Simulation summary

RuSi in Pm-3m, in compression along [111], other stresses relaxed by DFT-r2SCAN (remark: past the first instability in r2SCAN) => Ru-Si bond length (most elongated or least shortened bond) under a compressive strain of 12% 2.591 angstrom, Ru-Si bond length (most elongated or least shortened bond) under a compressive strain of 14% 2.603 angstrom, Ru-Si bond length (most elongated or least shortened bond) under a compressive strain of 16% 2.614 angstrom, Ru-Si bond length (most elongated or least shortened bond) under a compressive strain of 18% 2.626 angstrom, Ru-Si bond length (most elongated or least shortened bond) under a compressive strain of 20% 2.639 angstrom, Ru-Si bond length (most elongated or least shortened bond) under a compressive strain of 22% 2.654 angstrom